r2SCAN+rVV10 gives a Pca2_1 HfO₂ (001) slab in vacuum (4 cation layers) (polarization along c, 1 F⁻ adsorbed on the positive surface and 1 O replaced by F on the negative surface per 26 Å² cell) (remark: the same calculation in HSE06 missed its lab check; the k-mesh can miss a band edge) a bulk-referenced IP on the positive side of the polarization of 6.93 eV and an ionization energy (IE) from the bulk VBM at the face with negative polarization charge of 8.01 eV.
r2SCAN+rVV10 predicts that a free-standing (101) slab of tetragonal (P42/nmc) ZrO₂ with 5 cation layers (indexing cell: 3.6 × 3.6 × 5.2 Å, adsorbate: O (as peroxide), coverage per face: 1 O per 45 Å² cell) (remark: the same calculation in HSE06 missed its lab check; the k-mesh can miss a band edge) has an ionization energy from the bulk VBM averaged over both surfaces of 8.19 eV.
HSE06 on r2SCAN+rVV10 geometries predicts that a Pca2_1 Hf₀.₅Zr₀.₅O₂ (011) slab in vacuum (8 cation layers) (spontaneous polarization along c, Hf and Zr on alternating atomic planes, positive surface decorated with F⁻ and negative surface with H⁺, each at 1 per 37 Å²) (remark: this method missed its lab check; sensitive to the arrangement of H; the k-mesh can miss a band edge) has a bulk-referenced IP on the positive side of the polarization of 9.46 eV and an ionization energy (IE) from the bulk VBM at the face with negative polarization charge of 6.79 eV.